First-principles data

r²SCAN run on SiC (silicon carbide) [F-43m], compressive loading in the [110] direction, uniaxial stress state finished: transverse strain ε_[001] under an applied compressive strain of 0.8% = 0.3 %, transverse strain ε_[001] under an applied compressive strain of 2% = 0.7 %, transverse strain ε_[001] under an applied compressive strain of 4% = 1.3 %, transverse strain ε_[001] under an applied compressive strain of 6% = 2.0 %, transverse strain ε_[001] under an applied compressive strain of 8% = 2.6 %, transverse strain ε_[001] under an applied compressive strain of 10% = 3.2 %